Calculations on Zr₂TiVC₄ (R3m) with HSE06 hybrid DFT (remark: doubtful: it includes the strain energy of another functional's geometry) yield a formation energy of -0.81 eV per atom.